Computed values

Task: estimate the r²SCAN result for Sn2Nb3Hf3 (R32, #155).
Answer: hafnium 5d density of states at the Fermi energy per eV per hafnium atom 1.27, niobium 4d density of states at the Fermi energy per eV per niobium atom 1.60, tin 5s density of states at the Fermi energy per eV per tin atom 0.030 and tin 5p density of states at the Fermi energy per eV per tin atom 0.28

Q: What does r²SCAN give for HfMgY2 (P4/mmm, #123)?
A: The yttrium 4d density of states at the Fermi energy per eV per yttrium atom is 0.57 and the hafnium 5d density of states at the Fermi energy per eV per hafnium atom is 0.42.

Q: What does r²SCAN give for Be3Ni2Lu (P6/mmm, #191)?
A: The lutetium 5d density of states at the Fermi energy per eV per lutetium atom is 0.56, the lutetium 4f density of states at the Fermi energy per eV per lutetium atom is 0.006 and the nickel 3d density of states at the Fermi energy per eV per nickel atom is 0.42.

Task: estimate the r²SCAN result for AlFe2MnC (C2/m, #12).
Answer: manganese 3d density of states at the Fermi energy per eV per manganese atom 0.43, iron 3d density of states at the Fermi energy per eV per iron atom 0.43, aluminum 3p density of states at the Fermi energy per eV per aluminum atom 0.13 and carbon 2p density of states at the Fermi energy per eV per carbon atom 0.054